Computed values

At the CHGNet 0.3.0 (machine-learned potential) level, a two-dimensional structure of SeTeW (+2.25% uniaxial strain along the shortest lattice vector) shows a lowest optical phonon at the zone centre (negative if imaginary) of 93.34 cm⁻¹.

At the DFT (PBE) level, paraelectric hexagonal YMnO3 (space group P63/mmc) (+2% biaxial strain in the (10-10) plane, other dimensions held) shows a net magnetic moment of 0.80 μB/atom. Experiment gives YMnO3 (hexagonal, P63cm) a saturation moment per atom of 0.04 μB (in a saturating field, average per Mn over oxygen-deficient strained film on Al2O3 with coexisting ferromagnetic and antiferromagnetic regions, SQUID magnetometry).

At the DFT (LDA) level, AgCl5Li4 (space group R-3m, No. 166) shows a mean electron effective mass of 0.63 m_e.

At the DFT (PBEsol) level, baddeleyite-type titanium dioxide (space group P21/c, No. 14) shows a mean electron effective mass of 1.83 m_e. Experiment gives TiO2 (anatase, I41/amd) an electron mass of 1 m_e (smallest effective mass, slightly oxygen-deficient).